{"compound": "Sb3 Sn1", "space_group": "No. 160", "method": "r²SCAN+rVV10", "magnetic moment per atom [μB per atom]": 0.00}
{"compound": "Lu1 O6 Pb2 Ta1", "space_group": "No. 87", "method": "HSE06", "magnetic moment per atom [μB per atom]": 0.00}
{"compound": "GdBi", "space_group": "Fm-3m", "method": "r2SCAN", "magnetic moment per atom [μB per atom]": 0.00}
{"compound": "Hf1 Ir2 Mn1", "space_group": "No. 123", "method": "r2SCAN", "magnetic moment per atom [μB per atom]": 0.00}
{"compound": "Ca2 In1 N1", "space_group": "No. 63", "method": "LDA", "magnetic moment per atom [μB per atom]": 0.00}
{"compound": "spinel Y₂CdS₄", "space_group": "No. 227", "method": "r2SCAN", "magnetic moment per atom [μB per atom]": 0.00}
{"compound": "Fe1 Mo8 O32 Zr7", "space_group": "No. 5", "method": "r²SCAN+U", "magnetic moment per atom [μB per atom]": 0.21}
{"compound": "Ge1 O8 Zr3", "space_group": "No. 215", "method": "r2SCAN", "magnetic moment per atom [μB per atom]": 0.00}
{"compound": "O1 Sc2", "space_group": "No. 141", "method": "r2SCAN", "magnetic moment per atom [μB per atom]": 0.00}
{"compound": "Ag4 Mg3", "space_group": "No. 139", "method": "r2SCAN", "magnetic moment per atom [μB per atom]": 0.00}
{"compound": "Hg3Cd8ReTe12", "space_group": "P1", "method": "r²SCAN+rVV10", "magnetic moment per atom [μB per atom]": 0.21}
{"compound": "Sr", "space_group": "No. 225", "method": "vdW-DF3-opt2", "magnetic moment per atom [μB per atom]": 0.00}
{"compound": "Ga1 Li1 Zn3", "space_group": "No. 63", "method": "r²SCAN+rVV10", "magnetic moment per atom [μB per atom]": 0.00}
{"compound": "CsCuO", "space_group": "Cmcm", "method": "r²SCAN+rVV10", "magnetic moment per atom [μB per atom]": 0.00}
{"compound": "C1 Ga3 Ge1 N3", "space_group": "No. 6", "method": "HSE06", "magnetic moment per atom [μB per atom]": 0.00}
{"compound": "Sc3BO6", "space_group": "Cmc21", "method": "r2SCAN", "magnetic moment per atom [μB per atom]": 0.00}
{"compound": "As7 B1 S48 Sb24", "space_group": "No. 8", "method": "r²SCAN+D4", "magnetic moment per atom [μB per atom]": 0.00}
{"compound": "Al4 C4 Zr1", "space_group": "No. 164", "method": "r2SCAN", "magnetic moment per atom [μB per atom]": 0.00}
{"compound": "Al1 Au2 Zn1", "space_group": "No. 225", "method": "r2SCAN", "magnetic moment per atom [μB per atom]": 0.00}
{"compound": "As4 Cr1 Fe1", "space_group": "No. 10", "method": "r2SCAN", "magnetic moment per atom [μB per atom]": 0.00}
{"compound": "Co5 Ga6", "space_group": "No. 71", "method": "PBEsol", "magnetic moment per atom [μB per atom]": 0.00}
{"compound": "alpha-ThSi2-type LaGe₂", "method": "r2SCAN", "magnetic moment per atom [μB per atom]": 0.00}
{"compound": "Al6Ge5", "space_group": "R-3c", "method": "r2SCAN", "magnetic moment per atom [μB per atom]": 0.00}
{"compound": "Ag3 Cu1 S2", "space_group": "No. 88", "method": "HSE06", "magnetic moment per atom [μB per atom]": 0.00}